Al/Mo co-substituted Pca2₁ HfO2 (Al on 6.25% of cation sites, Mo on 3.12% of cation sites), fully relaxed, single Hf29Al2MoO64 SQS by r2SCAN+rVV10 => effective coordination number around Al 5.6, d_mean(Al), bond length 1.962 angstrom, effective coordination number around Hf 6.6, d_mean(Hf), bond length 2.123 angstrom, effective coordination number around Mo 5.5, d_mean(Mo), bond length 1.921 angstrom